Simulation summary

TiN(111) bearing a full monolayer of O on the next N sites, one third of them capped with H, vs. amorphous SiO2 at 4.1 OH/nm², initial uptake of tricarbonyl(1,3-cyclohexadiene)ruthenium with no inhibitor, p_precursor = 10 Pa; transition-state theory on optB88-vdW//r²SCAN+rVV10 (no better than guessing on published processes) (remark: r2SCAN+rVV10 missed its lab check on sticking probabilities; first steps on ideal surfaces, not a film's selectivity; one patch of a glass that a learned potential made; the limits are for a further step that takes 1 s or no time; the slab has a lower form; this approach missed its lab check on selectivity; uptake on SiO2 may be too low); lower limit of log10 of the uptake rate on oxidised TiN over that on SiO2 (150 °C): -10.4; lower limit of log10 of the uptake rate on oxidised TiN over that on SiO2 (250 °C): -8.1; lower limit of log10 of the uptake rate on oxidised TiN over that on SiO2 (350 °C): -6.4; upper limit of log10 of the uptake rate on oxidised TiN over that on SiO2 (150 °C): -1.9; upper limit of log10 of the uptake rate on oxidised TiN over that on SiO2 (250 °C): 0.4; upper limit of log10 of the uptake rate on oxidised TiN over that on SiO2 (350 °C): 0.5